DFT results

uranium trioxide(100) surface [P2₁2₁2₁], 10.4 Å film
functional: HSE06
electron affinity χ: 4.26 eV

In₄Al₂P₃Sb₃ [R3]
functional: MS0
DOS within ~0.4 eV of E_F: 0.067 states/eV per atom

Au12Ag3Cu [P4/mmm], neutral Au vacancy (site 4 of 5), 32-atom cell, from the pure elements
functional: r²SCAN
formation enthalpy: 0.63 eV

LaFe₅Al₇ intermetallic [C2], Au(Fe) center (next to 7 Al and 3 Fe), 1 in 10
functional: HSE06
DOS within ~0.4 eV of E_F: 0.283 states/eV per atom
spin polarisation near the Fermi level: -22.82 %
cell spin magnetic moment: 22.66 μB
max. atomic spin moment m_s: 2.969 μB